First-principles data

We ran r2SCAN meta-GGA on B$_{2}$BaO$_{6}$Po [R$\bar{3}$] and found that its electric field gradient V$_{zz}$ at Ba is -8.14 ×10²¹ V/m², its asymmetry parameter of the electric field gradient at Ba is 0.00, its Ba quadrupolar coupling magnitude is 46.4 MHz, its highest pure quadrupole resonance frequency of barium is 23.2 MHz, its electric field gradient V$_{zz}$ at B is 2.64 ×10²¹ V/m² and its asymmetry parameter of the electric field gradient at B is 0.00.